DFT results

r2SCAN gives the (001) surface of LaAgTiO4 (P4/nmm) (ending in Ag over O) a surface energy per unit area of 0.5 J m-2.

HSE06 predicts that Co on the Mg site in Mg2SiSe4 (Pnma) (4a (0, 0, 0)) has a (0/-1) charge transition level above the VBM of 2.36 eV and a (0/-1) charge transition level below the CBM of 0.71 eV.

r2SCAN gives a neutral Y vacancy in YV2Al20 (Fd-3m) (Y-rich) an E_f (unrelaxed) of 2.67 eV and a net moment change of 0.0 μB.

r2SCAN predicts that the (10-11) face of ordered Zr0.75Ti0.25Zn2 (R3m) (terminated by Zr over 3 Zn, Zr, Zn and Ti) has a work function Φ of 3.9 eV.

r2SCAN+rVV10 gives the (100) face of C14H20CuN4O12Zn (P-1) (terminated by O over H and HO) a μ_loc (topmost Cu atoms) of 0.64 μB.

r2SCAN+rVV10 with HSE06 band edges predicts that a vacant Zn site in defect chalcopyrite ZnAl2Te4 (in the growth regime where the defect forms most readily) (remark: further charges may be stable) has a defect formation energy of the -1 charge state for EF at the valence band edge of 1.84 eV and a defect formation energy of the -2 charge state for EF at the valence band edge of 2.82 eV.

r2SCAN gives a neutral vacant Cd site in ordered Cd0.125Zn0.875Se (F-43m) (cadmium chemical potential at its upper limit) an E_form of 3.4 eV.

r2SCAN gives a disordered solid solution of Ba2LaNb0.25Bi0.75O6 (C2/m) a mean atomic volume of 17 Å³ per atom.